Calculated properties

formula  space group  functional  remark  energy of mixing from HgSnS and CdSnS in the P21/m structure [meV/atom]
Cd3 Hg1 S4 Sn4  Cm  DFT-PBEsol  doubtful: the cell and its end members may not have kept one structure  -7.212